Within a mean-field microkinetic model on optB88-vdW//rev-vdW-DF2 (worse than guessing on published processes), thermal ALD of MoSi2 on Si-terminated hexagonal MoSi2(10-11) from Mo(N(CH3)2)4, then SiH2I2 (doses: 10 Pa for 2 s then 100 Pa for 10 s, with 5 s purges) (remark: this model missed its lab check; growth from the precursor alone may be false; the model has no sink for the precursor's carbon, so any that stays limits growth; saturation is unsure, as dense layers rebuild the surface; unlimited, CVD-like growth from an endless supply of gas, with solid Si3N4 favoured; the amount may depend on the film's assumed reach; the precursor alone deposits more if its residues can form a compound) is found to have a net Mo growth per cycle (400 °C) of 53 atoms/nm² and a net Si growth per cycle (400 °C) of 110 atoms/nm². Within a mean-field microkinetic model on rev-vdW-DF2 (worse than guessing on published processes), Mo thermal ALD on Mo(111) with Mo(N(CH3)2)4 as the precursor and H2O as the co-reactant (doses: 10 Pa for 2 s then 100 Pa for 10 s, with 5 s purges) (remark: this model missed its lab check; the model has no sink for the precursor's carbon, so any that stays limits growth; saturation is unsure, as dense layers rebuild the surface; no growth of Mo, with solid C favoured; that may be false, as this functional puts deposition too far uphill) is found to have a net Mo growth per cycle (100 °C) of 0.013 atoms/nm². Within a mean-field microkinetic model on optB88-vdW//rev-vdW-DF2 (worse than guessing on published processes), thermal ALD of Mo2N on Mo/N-terminated β-Mo2N(001) from MoH2Cp2, then (CH3)2NNH2 (doses: 10 Pa for 2 s then 100 Pa for 10 s, with 5 s purges) (remark: this model missed its lab check; the model lacks some of a nitride's states, so a lack of growth may be false; the precursor already loosens a ligand as it lands; the model has no sink for the precursor's carbon, so any that stays limits growth; no growth of Mo2N, with solid C favoured; that may be false, as this functional puts deposition too far uphill) is found to have a net Mo growth per cycle (400 °C) of 0.00 atoms/nm² and a net N growth per cycle (400 °C) of 0.033 atoms/nm². Within a mean-field microkinetic model on rev-vdW-DF2 (worse than guessing on published processes), thermal ALD of Mo5Si3 on Si-terminated Mo5Si3(110) from MoI4, then SiH3N(CH3)2 (doses: 10 Pa for 2 s then 100 Pa for 10 s, with 5 s purges) (remark: this model missed its lab check; growth from the precursor alone may be false; some by-products' volatility is assumed; no growth of Mo5Si3; that may be false, as this functional puts deposition too far uphill) is found to have a net Mo growth per cycle (100 °C) of 0.00 atoms/nm², a net Si growth per cycle (100 °C) of 0.00 atoms/nm², a net Mo growth per cycle (300 °C) of 0.00 atoms/nm² and a net Si growth per cycle (300 °C) of 0.00 atoms/nm².